Computed values

According to HSE06 on r2SCAN geometries, an H atom (neighbours Zn at 1.78 Å (which has 3 O), In at 1.92 Å (5 O); nearest O at 2.59 and 2.71 Å) at an O vacancy holding one H (charge 0; as H on metal; the missing O was bonded to 1 In, 1 Ga and 2 Zn; nearest metals Ga at 2.0 Å, Zn at 2.2 Å, In at 2.3 Å, Zn at 2.4 Å and In at 3.5 Å) in non-crystalline InGaZnO₄ (remark: a learned potential made the glass; it may ionize in a larger cell; this form is never the stable one in HSE06) has a net s spin on the atom (in its PAW sphere) of 0.015 electrons. According to DFT (r2SCAN), an In atom (neighbours O at 2.15, 2.15, 2.18, 2.20, 2.26 and 2.41 Å; nearest metal Ga at 2.98 Å; 4.31 Å from the defect) at an O vacancy holding one H (charge 0; as H on metal; the missing O was bonded to 4 Ga; nearest metals Ga at 1.9 Å, Ga at 2.1 Å, Ga at 2.5 Å, Ga at 2.5 Å and Ga at 2.6 Å) in amorphous indium-gallium oxide (1:5 In:Ga) (remark: a learned potential made the glass; it may ionize in a larger cell; this form is never the stable one in HSE06) has a net s spin on the atom (in its PAW sphere) of 0.006 electrons, a net p spin on the atom (in its PAW sphere) of 0.002 electrons and a net d spin on the atom (in its PAW sphere) of 0.001 electrons. According to DFT (r2SCAN), an In atom (neighbours O at 2.08, 2.09, 2.14, 2.20 and 2.23 Å; nearest metal Zn at 2.92 Å; 2.09 Å from the defect) at an O vacancy with one H 2.6 Å away (charge 0; as H on metal; the missing O was bonded to 3 In; the metals nearest to the vacant site are In at 2.0 Å, In at 2.1 Å, In at 2.3 Å, Zn at 3.3 Å and Zn at 3.3 Å) in amorphous indium-zinc oxide (5:1 In:Zn) (remark: a learned potential made the glass; it may ionize in a larger cell; this form is never the stable one in HSE06) has a net s spin on the atom (in its PAW sphere) of 0.006 electrons, a net p spin on the atom (in its PAW sphere) of 0.005 electrons and a net d spin on the atom (in its PAW sphere) of 0.004 electrons. At the HSE06 on r2SCAN geometries level, a Zn atom (neighbours O at 1.88, 1.93 and 2.02 Å; nearest metal In at 2.79 Å; 2.87 Å from the defect) at an O vacancy holding one H (charge 0; as H on metal; the missing O was bonded to 2 In and 1 Zn; nearest metals Zn at 2.0 Å, In at 2.1 Å, In at 2.6 Å, Zn at 2.8 Å and Zn at 3.0 Å) in amorphous indium-zinc oxide (1:5 In:Zn) (remark: a learned potential made the glass; it may ionize in a larger cell; this form is never the stable one in HSE06) shows a net s spin on the atom (in its PAW sphere) of 0.047 electrons, a net p spin on the atom (in its PAW sphere) of 0.057 electrons and a net d spin on the atom (in its PAW sphere) of 0.010 electrons. At the HSE06 on r2SCAN geometries level, an H atom (neighbours Zn at 1.72 Å (which has 4 O), In at 1.93 Å (3 O); nearest O at 2.43 and 2.47 Å) at an O vacancy holding one H (charge 0; as H on metal; the missing O was bonded to 2 In, 1 Ga and 1 Zn; nearest metals In at 2.0 Å, Zn at 2.2 Å, Ga at 2.4 Å, In at 2.9 Å and Ga at 3.5 Å) in amorphous oxide with a metal composition of In:Ga:Zn = 2:3:1 (remark: a learned potential made the glass; it may ionize in a larger cell; this form is never the stable one in HSE06) shows a net s spin on the atom (in its PAW sphere) of 0.026 electrons. At the DFT (r2SCAN) level, an In atom (neighbours O at 2.04, 2.13, 2.13, 2.16 and 2.24 Å; H at 2.14 Å; nearest metal In at 3.05 Å; 2.14 Å from the defect) at an O vacancy holding one H (charge 0; as H on metal; the missing O was bonded to 3 In and 1 Ga; nearest metals Ga at 1.7 Å, In at 2.2 Å, In at 2.7 Å, In at 2.8 Å and Ga at 3.5 Å) in amorphous indium-gallium oxide (1:1 In:Ga) (remark: a learned potential made the glass; this form is never the stable one in HSE06) shows a net s spin on the atom (in its PAW sphere) of 0.004 electrons, a net p spin on the atom (in its PAW sphere) of 0.005 electrons and a net d spin on the atom (in its PAW sphere) of 0.003 electrons. According to DFT (r2SCAN), a Zn atom (neighbours O at 1.88, 2.12 and 2.12 Å; H at 1.57 Å; nearest metal In at 2.83 Å; 1.57 Å from the defect) at an O vacancy holding one H (charge 0; as H on metal; the missing O was bonded to 3 In and 1 Zn; nearest metals In at 1.9 Å, In at 2.4 Å, Zn at 2.5 Å, In at 2.6 Å and Zn at 3.6 Å) in amorphous In-Ga-Zn oxide (In:Ga:Zn = 4:2:3) (remark: a learned potential made the glass; it may ionize in a larger cell; this form is never the stable one in HSE06) has a net s spin on the atom (in its PAW sphere) of 0.012 electrons, a net p spin on the atom (in its PAW sphere) of 0.008 electrons and a net d spin on the atom (in its PAW sphere) of 0.007 electrons. According to HSE06 on r2SCAN geometries, an H atom (no metal; nearest O at 2.75 and 2.83 Å; H at 0.746 Å) at an O vacancy with two H 2.3 and 2.4 Å away (charge +1; as H2; the missing O was bonded to 3 Ga; the metals nearest to the vacant site are Ga at 1.7 Å, Ga at 2.6 Å, Ga at 2.8 Å, Ga at 2.9 Å and Ga at 3.4 Å) in amorphous gallium-zinc oxide (5:1 Ga:Zn) (remark: a learned potential made the glass; this form is never the stable one in HSE06) has a net s spin on the atom (in its PAW sphere) of 0.001 electrons.